Calculated properties

Task: estimate the r2SCAN+rVV10//rev-vdW-DF2 result for CH2C(N)NH2 adsorbed on Ni/Si-terminated NiSi(111) (remark: the same calculation in rev-vdW-DF2 missed its lab check).
Answer: formation energy taking CH<sub>4</sub>(g), NH<sub>3</sub>(g) and H<sub>2</sub>(g) as reference states 1.35 eV